First-principles data

C3Hf4Nb2P3 (C2/c, No. 15)
functional: r2SCAN
plasma frequency: 3.23 eV
√⟨v_F²⟩: 4.75 ×10⁵ m/s
product of electrical resistivity ρ and carrier mean free path λ: 23.0 ×10⁻¹⁶ Ω m²
lowest free-carrier plasma energy: 2.19 eV
Drude plasma energy (maximum over directions): 3.68 eV
figure of merit ρλ along the optimal transport axis: 17.8 ×10⁻¹⁶ Ω m²

scandium cobalt gallium silicide Sc2Co5GaSi2 (P4/mbm, No. 127)
functional: r2SCAN
plasma frequency: 2.76 eV
√⟨v_F²⟩: 3.03 ×10⁵ m/s
product of electrical resistivity ρ and carrier mean free path λ: 22.1 ×10⁻¹⁶ Ω m²
lowest free-carrier plasma energy: 1.16 eV
Drude plasma energy (maximum over directions): 4.48 eV
figure of merit ρλ along the optimal transport axis: 9.14 ×10⁻¹⁶ Ω m²

intermetallic Ag4Zn8Al (Pmm2, No. 25)
functional: r2SCAN
plasma frequency: 6.61 eV
√⟨v_F²⟩: 10.7 ×10⁵ m/s
product of electrical resistivity ρ and carrier mean free path λ: 12.6 ×10⁻¹⁶ Ω m²
lowest free-carrier plasma energy: 5.54 eV
Drude plasma energy (maximum over directions): 7.52 eV
figure of merit ρλ along the optimal transport axis: 10.3 ×10⁻¹⁶ Ω m²

intermetallic BaPt4Sn4 (P42/n, No. 86)
functional: r2SCAN
plasma frequency: 3.19 eV
√⟨v_F²⟩: 5.43 ×10⁵ m/s
product of electrical resistivity ρ and carrier mean free path λ: 27.5 ×10⁻¹⁶ Ω m²
lowest free-carrier plasma energy: 2.67 eV
Drude plasma energy (maximum over directions): 4.04 eV
figure of merit ρλ along the optimal transport axis: 18.7 ×10⁻¹⁶ Ω m²

Zr5ZnSb9 (P4/n)
functional: r2SCAN
plasma frequency: 2.21 eV
√⟨v_F²⟩: 3.77 ×10⁵ m/s
product of electrical resistivity ρ and carrier mean free path λ: 43.2 ×10⁻¹⁶ Ω m²
lowest free-carrier plasma energy: 1.23 eV
Drude plasma energy (maximum over directions): 2.56 eV
figure of merit ρλ along the optimal transport axis: 33.0 ×10⁻¹⁶ Ω m²

La2Mg4NiIr (Amm2)
functional: r2SCAN
plasma frequency: 2.98 eV
√⟨v_F²⟩: 3.46 ×10⁵ m/s
product of electrical resistivity ρ and carrier mean free path λ: 20.8 ×10⁻¹⁶ Ω m²
lowest free-carrier plasma energy: 2.12 eV
Drude plasma energy (maximum over directions): 3.65 eV
figure of merit ρλ along the optimal transport axis: 14.9 ×10⁻¹⁶ Ω m²

intermetallic La3Rh4Al2 (C2/m, No. 12)
functional: r2SCAN
plasma frequency: 3.21 eV
√⟨v_F²⟩: 3.98 ×10⁵ m/s
product of electrical resistivity ρ and carrier mean free path λ: 20.2 ×10⁻¹⁶ Ω m²
lowest free-carrier plasma energy: 2.57 eV
Drude plasma energy (maximum over directions): 3.94 eV
figure of merit ρλ along the optimal transport axis: 15.3 ×10⁻¹⁶ Ω m²

intermetallic Zr2NbAl (P4/mmm, No. 123)
functional: r2SCAN
plasma frequency: 4.56 eV
√⟨v_F²⟩: 3.80 ×10⁵ m/s
product of electrical resistivity ρ and carrier mean free path λ: 9.60 ×10⁻¹⁶ Ω m²
lowest free-carrier plasma energy: 2.88 eV
Drude plasma energy (maximum over directions): 5.20 eV
figure of merit ρλ along the optimal transport axis: 7.48 ×10⁻¹⁶ Ω m²